First-principles data

With DFT-LDA, we obtain for CrFe2Ni9 (P4/mmm) a DOS within ~0.4 eV of E_F of 1.168 states/eV per atom, an electron spin polarization in an energy window around E_F of -11.03 % and a maximum local spin moment of 2.810 μB.

Calculations on Pb3Mg3Se2Te4 (No. 156) with DFT-LDA yield a hole effective mass m_h* harmonically averaged over directions of 0.713 m0.

Calculations on GaYCO (No. 166) with DFT (PBEsol) yield a V/N of 13 A^3/atom.

With MACE-MPA-0 (machine-learned potential), we obtain for In12C2P3N (No. 1) ((001) plane strained biaxially by -1.2%) an E_strained − E_unstrained of 1.039 meV per atom and an average in-plane stress (tensile positive) of -0.652 GPa.